- Ge₃C₂(110) surface (Imm2), 8.1 Å thick layer: LDA (remark: doubtful: it includes the strain energy of another functional's geometry) surface energy 2.09 J/m2
- BaSnNb₂O₈(110) surface (C2/m), 10.0 Å thick layer: r2SCAN surface energy 0.79 J/m2
- CaTiN₂(100) surface (Pmmn), 9.0 Å thick layer: r2SCAN surface energy 1.36 J/m2
- Mg₂Pd₄AuBi(112̄0) surface (R3̄m), 9.1 Å thick layer: AM05 (remark: doubtful: it includes the strain energy of another functional's geometry) surface energy 1.05 J/m2
- CaAu₂In₂(100) surface (I4/mmm), 4.3 Å thick layer: r2SCAN surface energy 0.74 J/m2
- AcCN₂F(010) surface (P2₁/m), 12.3 Å thick layer: PBEsol surface energy 0.70 J/m2
- Ca₂AgN(001) surface (Cmcm), 14.6 Å thick layer: r2SCAN surface energy 0.63 J/m2
- YAgS₂(001) surface (C2/m), 12.2 Å thick layer: HISS+SOC (remark: doubtful: it includes the strain energy of another functional's geometry) surface energy 1.12 J/m2
- Ba₂NiF₆(101̄0) surface (P3̄m1), 9.9 Å thick layer: r2SCAN+rVV10 surface energy 0.86 J/m2
- marcasite-type nickel diselenide(100) surface (Pnnm), 12.1 Å thick layer: LDA (remark: doubtful: it includes the strain energy of another functional's geometry) surface energy 0.98 J/m2
- PdIn₂(111) surface (Fm3̄m), 14.7 Å thick layer: r2SCAN surface energy 0.82 J/m2
- IrBiO4 (P21/c), (001) surface, 3.7 Å film: r2SCAN surface energy 0.69 J/m2